Calculated properties

With DFT-r2SCAN, we obtain for a Se_S center (site 2 of 2) in Cd2MgS3 (Immm, #71) (1 in 15) a substitutional energy of 0.33 eV.
With DFT-r2SCAN, we obtain for a neutral Cu vacancy in Mg3Y2Cu (R-3m) (24-atom cell) an average nearest-neighbor outward relaxation at the defect site of -0.005 Å and a greatest distance moved by any host atom of 0.132 Å.